Calculated properties

At the r2SCAN level, antiperovskite Mg3NSb shows a bulk modulus of 87 GPa.
According to HSE06, InPO2 (space group R-3m) has a cell volume per atom of 13.7 Å^3/atom.
At the PBEsol level, KNO2 (space group Cm) (remark: without LO-TO splitting) shows a highest-frequency Γ mode without LO–TO splitting of 1332 1/cm.
According to MACE-MPA-0 (machine-learned potential), SrMgAuGa (space group No. 160) has a GH of 15.55 GPa, a Young's modulus (Voigt–Reuss–Hill average) of 38.80 GPa, an elastic stiffness constant C11 of 84.71 GPa, an elastic stiffness constant C12 of 31.55 GPa, an elastic stiffness constant C13 of 14.92 GPa and an elastic stiffness constant C33 of 16.98 GPa.